{"compound": "bare Au(111)", "system": "ordered monolayer of the sulfonic acid C4H10O3S (R-SO3H → RSO3* + ½ H2, R = butyl), 4.58 molecules per nm², 1 per cell", "method": "optB88-vdW on rev-vdW-DF2 geometries", "remark": "this kind of calculation missed its lab check; such changes were mostly too negative; noisy by about 0.05 eV; without the herringbone reconstruction", "work function shift ΔΦ on coating [eV]": -1.59}
{"compound": "bare wurtzite ZnO(10-10)", "system": "ordered monolayer of the amine C6H7N (R-NH2 → RNH2*, R = phenyl), 3.98 molecules per nm², 2 per cell", "method": "optB88-vdW on rev-vdW-DF2 geometries", "remark": "this kind of calculation missed its lab check; such changes were mostly too negative", "work function change upon coating (vacuum level shift, no band bending) [eV]": -1.93}